Calculated properties

TiRhSi in Pnma, (001) facet, terminated by Ti over Si; r2SCAN; azimuthally averaged tensile surface stress: 1.5 N/m